{"formula": "a-HfO2 with a surface OH coverage of 6.7 per nm²", "case": "reaction O-H* + Hf(NMe2)4 → O-Hf(NMe2)3* + HNMe2 (Hf(NMe2)4 = tetrakis(dimethylamido)hafnium) at a full inhibitor layer of FC6H4NH2 (bound by FC6H4NH2 + OH* → C6H5NF* + H2O; 3.3 per nm²), 1.19 nm² periodic slab, gas held at 10 Pa", "xc": "transition-state theory on rev-vdW-DF2//r2SCAN+rVV10", "remark": "not checked against measurements; a surface atom is drawn up, over an unknown barrier; from a constrained structure, not a true saddle; one patch of a glass that a learned potential made; the inhibitors move aside, over an unknown barrier; with estimated vibrations", "kB T² d ln k/dT for the reaction from the adsorbed state at 250 °C [eV]": 1.32, "log k (base 10, k in s⁻¹) for the surface reaction from the adsorbed state at 250 °C": -2.8, "log10 of the back-reaction rate constant in s⁻¹ at 250 °C": 9.9, "log10 of the reactive sticking coefficient at 250 °C": -15.8}
{"formula": "bare Cu(111)", "case": "reaction Al(iBu)3 → AlC8H18* + C4H8* + H* (in which further bonds part too; Al(iBu)3 = triisobutylaluminium), 1.48 nm² cell, gas at 10 Pa", "xc": "transition-state theory on rev-vdW-DF2//r2SCAN+rVV10", "remark": "this method missed its lab check on sticking probabilities; a lower path may exist", "kB T² d ln k/dT for the reaction from the adsorbed state at 250 °C [eV]": 0.78, "log k (base 10, k in s⁻¹) for the surface reaction from the adsorbed state at 250 °C": 4.9, "log10 of the reactive sticking coefficient at 250 °C": -0.5}
{"formula": "bare amorphous Al2O3", "case": "reaction [C6H6N]* + Ru(tmm)(CO)3 → [C6H6N]Ru(tmm)(CO)2* + CO (Ru(tmm)(CO)3 = tricarbonyl(trimethylenemethane)ruthenium) at a full inhibitor layer of aniline (bound by aniline → C6H6N* + H*; 2.7 per nm²), 1.11 nm² cell, gas at 10 Pa", "xc": "transition-state theory on optB88-vdW//r2SCAN+rVV10", "remark": "not checked against measurements; an unconfirmed saddle; one patch of a glass that a learned potential made; with estimated vibrations", "kB T² d ln k/dT for the reaction from the adsorbed state at 250 °C [eV]": 2.14, "log k (base 10, k in s⁻¹) for the surface reaction from the adsorbed state at 250 °C": -6.5, "log10 of the back-reaction rate constant in s⁻¹ at 250 °C": 7.6, "log10 of the reactive sticking coefficient at 250 °C": -13.3}
{"formula": "a-SiO2 with a surface OH coverage of 4.1 per nm²", "case": "reaction O-H* + Co(iPr-amd)2 → O-Co(iPr-amd)* + HiPr-amd (Co(iPr-amd)2 = bis(N,N'-diisopropylacetamidinato)cobalt), 1.45 nm² periodic slab, gas held at 10 Pa", "xc": "transition-state theory on HSE06-D3(BJ)//r2SCAN+rVV10", "remark": "r2SCAN+rVV10 missed its lab check on sticking probabilities; from a constrained structure, not a true saddle; one patch of a glass that a learned potential made; the slab has a lower form; with estimated vibrations", "kB T² d ln k/dT for the reaction from the adsorbed state at 250 °C [eV]": 0.53, "log k (base 10, k in s⁻¹) for the surface reaction from the adsorbed state at 250 °C": 4.2, "log10 of the reactive sticking coefficient at 250 °C": -3.6}
{"formula": "TiN(111) terminated by a full O overlayer where the next N plane would sit, with one H per three O", "case": "reaction Mo(PhEt)2 → MoC8H10(H)* + C8H10* (addition of the surface's O-H to its PhEt ligand and its Mo, with what it took from the surface in brackets, in which further bonds part too; Mo(PhEt)2 = bis(ethylbenzene)molybdenum), 1.62 nm² periodic slab, gas held at 10 Pa", "xc": "transition-state theory on rev-vdW-DF2//r2SCAN+rVV10", "remark": "this method missed its lab check on sticking probabilities", "kB T² d ln k/dT for the reaction from the adsorbed state at 250 °C [eV]": 1.90, "log k (base 10, k in s⁻¹) for the surface reaction from the adsorbed state at 250 °C": -4.9, "log10 of the back-reaction rate constant in s⁻¹ at 250 °C": -6.1, "log10 of the reactive sticking coefficient at 250 °C": -13.2}
{"formula": "clean Ru(0001)", "case": "reaction HfCl4 → HfCl3* + Cl* at a full inhibitor layer of 1-octanethiol (bound by OctSH → C8H17S* + ½ H2; 5.7 per nm²), less one molecule per cell,, 1.57 nm² periodic slab, gas held at 10 Pa", "xc": "transition-state theory on optB88-vdW//r2SCAN+rVV10", "remark": "not checked against measurements; from a constrained structure, not a true saddle; the reference layer relaxed to a lower form; the top may be a constrained point on the way into the layer; with estimated vibrations", "kB T² d ln k/dT for the reaction from the adsorbed state at 250 °C [eV]": 1.45, "log k (base 10, k in s⁻¹) for the surface reaction from the adsorbed state at 250 °C": -1.9, "log10 of the back-reaction rate constant in s⁻¹ at 250 °C": -6.6, "log10 of the reactive sticking coefficient at 250 °C": -14.9}
{"formula": "β-Si3N4(0001) (surface coverage per nm²: 6.0 Cl, 6.0 NH)", "case": "reaction Cl* + Hf(NMe2)4 → NMe2* + HfCl(NMe2)3 (Hf(NMe2)4 = tetrakis(dimethylamido)hafnium), 1.50 nm² periodic slab, gas held at 10 Pa", "xc": "transition-state theory on optB88-vdW//r2SCAN+rVV10", "remark": "r2SCAN+rVV10 missed its lab check on sticking probabilities", "kB T² d ln k/dT for the reaction from the adsorbed state at 250 °C [eV]": 2.07, "log k (base 10, k in s⁻¹) for the surface reaction from the adsorbed state at 250 °C": -11.3, "log10 of the back-reaction rate constant in s⁻¹ at 250 °C": -17.4, "log10 of the reactive sticking coefficient at 250 °C": -23.9}
{"formula": "W(110), with half a layer of O in threefold hollows (2×1)", "case": "reaction Ru(EtCp)2 → C14H17Ru* + H* (by C-H scission, on the surface's metal atoms; Ru(EtCp)2 = bis(ethylcyclopentadienyl)ruthenium) at a full inhibitor layer of aniline (bound by aniline → C6H6N* + ½ H2; 3.5 per nm²), less one molecule per cell,, 1.70 nm² cell, gas at 10 Pa", "xc": "transition-state theory on optB88-vdW//r2SCAN+rVV10", "remark": "not checked against measurements; with estimated vibrations", "kB T² d ln k/dT for the reaction from the adsorbed state at 250 °C [eV]": 1.32, "log k (base 10, k in s⁻¹) for the surface reaction from the adsorbed state at 250 °C": 0.8, "log10 of the back-reaction rate constant in s⁻¹ at 250 °C": 4.3, "log10 of the reactive sticking coefficient at 250 °C": -5.2}